We ran WC on Ni2Co2PdPt in Imm2 and found that its net magnetic moment μ is 0.9 Bohr magnetons per atom.

When Cu2CoSrO4 in P4/mmm is calculated with DFT-r2SCAN, the net magnetic moment μ is 0.3 Bohr magnetons per atom.

We ran MS1 on Al3PdTi2 in R-3m (constrained to the Zr2PdAl3 lattice) and found that its net magnetic moment μ is 0.4 Bohr magnetons per atom.

When GaIrRuV in F-43m (under an applied pressure of 3 GPa) is calculated with v2-sregTM, the net magnetic moment μ is 0.3 Bohr magnetons per atom.